First-principles data

When a neutral Ga vacancy defect (Vac_Ga) (site 2 of 2) in InGaSe2 (P3m1) (32-atom cell) is calculated with rev-vdW-DF2, the average outward displacement of the defect's nearest neighbors is -0.542 Å and the maximum host-atom displacement is 1.147 Å.

We ran r²SCAN on a neutral Ti-on-Ir antisite in ZrTiMoIr (F-43m) (32-atom cell) and found that its average outward displacement of the defect's nearest neighbors is 0.053 Å and its maximum host-atom displacement is 0.059 Å.

When a neutral Zn vacancy defect (Vac_Zn) (site 3 of 6) in MgZn6S7 (R3m) (42-atom cell) is calculated with r²SCAN, the average outward displacement of the defect's nearest neighbors is -0.012 Å and the maximum host-atom displacement is 0.072 Å.

We ran r²SCAN on a neutral Y vacancy defect (Vac_Y) (next to 2 Al and 6 Zn) in Y4Zn3Al (Pmmm) (32-atom cell) (remark: doubtful: the cell, or its vacuum, may be too small for this result) and found that its average outward displacement of the defect's nearest neighbors is 0.454 Å and its maximum host-atom displacement is 1.035 Å.

When neutral Ag on the Sn site (Ag_Sn) (next to 2 Ag and 5 Au) in Au7AgIn6Sn2 (Pmm2) (32-atom cell) is calculated with GGA-PBEsol, the average outward displacement of the defect's nearest neighbors is -0.068 Å and the maximum host-atom displacement is 0.347 Å.

We ran GGA-PBEsol on a neutral Sb vacancy in AgSbS2 (P-1) (32-atom cell) and found that its average outward displacement of the defect's nearest neighbors is 0.475 Å and its maximum host-atom displacement is 0.976 Å.

We ran r²SCAN on a neutral O vacancy defect (Vac_O) (site 2 of 4) in BaPbTi2O6 (Amm2) (30-atom cell) and found that its average outward displacement of the defect's nearest neighbors is 0.138 Å and its maximum host-atom displacement is 0.240 Å.

When a neutral Pt vacancy defect (Vac_Pt) (next to 1 S, 3 Se and 2 Te) in Pt4SSe5Te2 (Pm) (24-atom cell) is calculated with r2SCAN+D3(BJ), the average outward displacement of the defect's nearest neighbors is -0.117 Å and the maximum host-atom displacement is 0.530 Å.